Calculations on Ge5Si (space group P21/m, no. 11) with PBEsol yield a calculated minimum direct band gap of 0.402 eV.
With MS0, we obtain for CrRu5Si4 (space group P4/mmm) (remark: not the ground state; doubtful: it includes the strain energy of another functional's geometry) a formation enthalpy of -0.49 eV per atom.
Calculations on a freestanding sheet of 2H-VS2 (layer number N = 1) with LDA yield a magnetic moment of 0.00 μB/atom.
Calculations on Mn incorporated on the Ge sublattice (MnGe) in Ni2GeO4 (space group Fd-3m, no. 227) (1 out of 8) with r²SCAN yield a net magnetic moment of the simulation cell (spin only) of 35 μ_B.
Calculations on Ni2Co16P9 (space group Cm, no. 8) (near pair) with PBEsol+DMFT yield a largest long-lived d-shell local moment in the paramagnetic state of 0.574 μ_B and a max. instantaneous d moment of 1.497 μ_B.
Calculations on a neutral Y-site vacancy (VY) in GaIr3Y2 (space group P63/mmc, no. 194) (36-atom simulation cell) with HSE06 yield a N(E) within ~0.4 eV of EF of 0.522 states/eV per atom.
Calculations on Li incorporated on the Si sublattice (LiSi) in thortveitite-type Lu2Si2O7 (1 out of 6) with AM05 (remark: doubtful: it includes the strain energy of another functional's geometry) yield an energy of substitution of 10.39 eV.
Calculations on Fe6GeSi (space group P4/mmm, no. 123) with SCAN+rVV10 yield a N(E) within ~0.4 eV of EF of 0.547 states/eV per atom, a spin polarisation of the electronic states near the Fermi level of -11.28 % and a largest single-site spin moment (m_max) of 2.490 μ_B.
With r²SCAN, we obtain for the (10-10) surface of CrRu2 (space group P63/mmc) (7.1 Å film) (remark: doubtful) a WF of 4.27 eV.
Calculations on the (11-20) Ga2Cu3NiHf2 surface (space group P3m1, no. 156) (t_film = 8.2 Å) with r²SCAN yield a γ_surf of 2.01 J/m2.
With r²SCAN, we obtain for WTa2HfSi2 (space group Fmm2, no. 42) a lattice constant a of 5.057 Å, a unit cell dimension b of 8.755 Å, a c-axis lattice parameter of 8.735 Å, a calculated density of 13.40 g/cm3, a mean nearest-neighbour distance of 2.599 Å and an average bond length from Ta to its 15 closest atoms of 3.023 Å.
With HSE06, we obtain for FrCsH2O2 (space group Cm) an arithmetic mean of the Voigt and Reuss shear moduli of 5.96 GPa, a VRH-averaged elastic modulus E of 15.06 GPa, a mixing energy relative to FrHO and CsHO in the Cmc21 structure of 1.359 meV atom⁻¹, a Poisson's ratio (Hill) of 0.263, a speed of sound (longitudinal, polycrystalline) of 1.861 km/s and an isotropic aggregate VS of 1.055 km/s.
With r²SCAN, we obtain for Pb incorporated on the Ti sublattice (PbTi) in L12 Al3Ti (space group Pm-3m, no. 221) (with 25% lead) a N(E) within ~0.4 eV of EF of 0.450 states/eV per atom.
Calculations on a neutral Pb-site vacancy (VPb) (site 5 of 5) in CdPb5Se3Te3 (space group Pmm2, no. 25) (pure-element reservoirs, 24-atom supercell) with r²SCAN+rVV10 yield a defect formation energy of 2.13 eV.
Calculations on Ni incorporated on the Co sublattice (NiCo) (6-fold site) in mu-Co7Ta6 (1 out of 28) with r²SCAN yield a lattice constant a of 4.830 Å, a c-axis lattice parameter of 25.91 Å, a mean dopant-site bond length (CN = 6) of 2.409 Å and a ΔV_atom/V_atom of 0.078 %.
With PBEsol, we obtain for the (100) AlBa2LiS4 surface (space group P21/m, no. 11) (t_film = 13.7 Å) a calculated minimum direct band gap of 2.042 eV.
With HSE06, we obtain for a neutral Ga-site vacancy (VGa) in SnGa2Y5 (space group Fmmm, no. 69) (pure-element reservoirs, 32-atom supercell) (remark: doubtful: it includes the strain energy of another functional's geometry) a defect formation energy of 2.63 eV.
With WC, we obtain for O incorporated on the N sublattice (ON) (site 6 of 8) in Ti5Zr2HfN8 (space group R3m, no. 160) (with 12.5% oxygen) a N(E) within ~0.4 eV of EF of 0.412 states/eV per atom.
Calculations on the (0001) surface of GaAlP2 (space group R-3m) (12.9 Å film) with HSE06 yield a WF of 4.57 eV.
With r²SCAN, we obtain for Bi2InAu3 (space group Cmcm, no. 63) a N(E) within ~0.4 eV of EF of 0.355 states/eV per atom.
Calculations on the (11-20) surface of CaLaPt4In2 (space group P-6m2) (6.9 Å film) with r²SCAN yield a γ_surf of 1.06 J/m2.
With r²SCAN, we obtain for Ta incorporated on the Re sublattice (TaRe) in ReWNb2Se8 (space group Pmm2, no. 25) (1 out of 4) (remark: doubtful) a net magnetic moment of the simulation cell (spin only) of 6.467 μ_B.
With HISS, we obtain for the (100) Al3B2As5 surface (space group I-4m2, no. 119) (t_film = 7.4 Å) an ionization potential of 5.47 eV.
With PBEsol+DMFT, we obtain for Ag substituting for Ca in CaFeO2Cl (space group C2/m) (1 in 6) (remark: not the ground state) a largest long-lived d-shell local moment in the paramagnetic state of 4.680 μ_B and a max. instantaneous d moment of 4.709 μ_B.